When the band of the O-H stretch of hydrogen-bonded OH bonded to Si (the higher in wavenumber of 2 such; one mode per cell) at the reacting site before the step O-Ru(C5H5)(CO)2* + H2O → O-Ru(OH)(CO)2* + CpH (earlier: RuCpEt(CO)2 binds at O-H and loses Et as C2H6) on α-cristobalite SiO2(101) surface with 4.9 single silanol groups per nm² (supercell cross-section 1.6 nm²) is calculated with rev-vdW-DF2 (remark: not checked against measurements), the IR intensity per cell from the dynamic dipole normal to the surface is 5.3 km/mol. When the band of the bend of SiH bonded to three Si (4 modes per cell) beside the reacting site before the step SiHCl3(g) → SiHCl2* + Cl* (at two bonded surface atoms (bare Ge and bare Ge)) on otherwise hydrogen-terminated Si(110) surface (supercell cross-section 1.3 nm²) is calculated with PBEsol (remark: not checked against measurements), the IR intensity per cell from the dynamic dipole normal to the surface is 1.9 km/mol.